{"compound": "TiMo2C3", "space_group": "P-6m2", "method": "r2SCAN", "shear modulus G [GPa]": 231, "modulus of elasticity [GPa]": 562}
{"compound": "MnTiGeO5", "space_group": "P-1", "method": "HSE06, on the structure from r2SCAN+U", "high-frequency dielectric constant": 4.14}
{"compound": "Nb4CN2", "space_group": "Cmmm", "method": "r2SCAN", "theoretical density [g/cm³]": 8.09, "energy above the convex hull of competing phases [meV per atom]": 63, "cohesive energy [eV per atom]": 7.09, "electronic DOS g(EF) [per eV per atom]": 0.41}
{"compound": "Lu5In5Te8Se2", "space_group": "R3m", "method": "r2SCAN", "cell volume per atom [A^3/atom]": 32.0}
{"compound": "LiLa2SbS5", "space_group": "Pnma", "method": "r2SCAN", "total (electronic + ionic) dielectric constant": 35.6}
{"compound": "ordered Ga0.5Al0.5N", "space_group": "P3m1", "method": "evGW0", "calculated band gap [eV]": 4.86}
{"compound": "Mn2Ge", "space_group": "P-3m1", "method": "r2SCAN", "theoretical density [g/cm³]": 6.82, "energy above the convex hull of competing phases [meV per atom]": 98, "electronic DOS g(EF) [per eV per atom]": 0.33}
{"compound": "Ho3Zr2Al4", "space_group": "P63/mcm", "method": "PBEsol", "theoretical density [g/cm³]": 6.66, "electronic DOS g(EF) [per eV per atom]": 1.16}
{"compound": "LiAg6Au", "space_group": "P4/mmm", "system": "spin-orbit: if heavy", "method": "the Boltzmann equation for a metal (r2SCAN, scaled by Ziman's formula, with PBEsol's spin-orbit correction)", "phonon-limited resistivity at 77 K from the Ziman formula (r2SCAN, including any spin-orbit correction) [μΩ cm]": 0.67}
{"compound": "KHg", "space_group": "P-1", "method": "PBEsol", "electrical resistivity due to phonon scattering at room temperature along the least resistive direction [μΩ cm]": 30.67, "ratio of the largest to the smallest principal resistivity": 2.52, "ρph(77 K) from Ziman's resistivity formula [μΩ cm]": 11.01, "phonon-limited (1/ρ)(dρ/dT) at room temperature [% per K]": 0.336, "Drude scattering time τ at room temperature [fs]": 14.4, "PBEsol plasma energy [eV]": 2.74}
{"compound": "MgSiTeO6", "space_group": "P42nm", "method": "r2SCAN", "total magnetic moment per atom [Bohr magnetons per atom]": 0.00}
{"compound": "NaCaGaNF", "space_group": "P4/nmm", "method": "r2SCAN", "cell volume per atom [A^3/atom]": 14.7}
{"compound": "NaCuIn2Te4", "space_group": "I-42m", "method": "r2SCAN+rVV10", "total magnetic moment per atom [Bohr magnetons per atom]": 0.00}
{"compound": "Cd2AuGaTe4", "space_group": "I-42m", "system": "temperature: 300, bands: hse06, carriers: electrons, doping: 19", "method": "r2SCAN's bands fitted to HSE06's (with spin-orbit coupling)", "HSE06+SOC band gap of the bands used [eV]": 0.69}
{"compound": "TiFeIrGa", "space_group": "F-43m", "method": "r2SCAN", "K0 [GPa]": 201}
{"compound": "InNb4O6 (001)", "space_group": "P4/mmm", "method": "r2SCAN", "γ_surf [J/m2]": 0.56}